Task: estimate the EAM (force field) result for Cu5CoPt2Ni6 (Cm).
Answer: elastic Debye temperature 344.0 K

Q: What does r2SCAN give for TaNb2Si6 (C222)?
A: The elastic Debye temperature is 636.5 K.

Task: estimate the PBEsol result for GaTaO4 (C2/m).
Answer: elastic Debye temperature 411.9 K

Q: What does HSE06 give for CaAgCu2Ni2 (Imm2)?
A: The elastic Debye temperature is 336.0 K.